Simulation summary

We ran PBEsol on UFe4C4 (No. 87) and found that its cell volume per atom is 10 Å^3/atom. When orthorhombic TlPS$_3$ (Immm, no. 71) is calculated with HSE06, the calculated smallest direct gap is 2.892 eV and the 50th-percentile optical transition energy is 6.893 eV. We ran HSE06 on trigonal BaSnV$_2$O$_8$ (P$\bar{3}$m1, no. 164) and found that its calculated smallest direct gap is 4.931 eV. We ran SOGGA11 on orthorhombic HMnOCl (Cmc2$_1$, no. 36) (remark: doubtful: it includes the strain energy of another functional's geometry) and found that its formation enthalpy is -0.9 eV atom⁻¹.